Calculated properties

formula, symmetry, method, density of states within about 0.2 eV of the Fermi level [states/eV per atom], mean Fermi velocity [10⁵ m/s]
NbVC2, R-3m, PBEsol, 0.451, 4.680